formula, symmetry, case, method, remark, bond-stretching force constant k between O and its nearest P neighbor [eV/Å²], bond-stretching force constant k between O and its nearest Ga neighbor [eV/Å²], radial O–Ga force constant kr (2nd closest neighbouring Ga atom) [eV/Å²], radial O–P force constant kr (2nd closest neighbouring P atom) [eV/Å²], O–P bond-stretching force constant k (3rd closest P atom) [eV/Å²]
zinc-blende GaP, F-43m, "interstitial O, neutral", PBEsol, "rough, as an atom is too loosely held to be harmonic", 28.6, 13.6, 0.7, 1.6, 1.6